* AgCd2GaO4 (I-42m), start: HSE06: GW (G0W0 from HSE06) theoretical band-gap energy 1.70 eV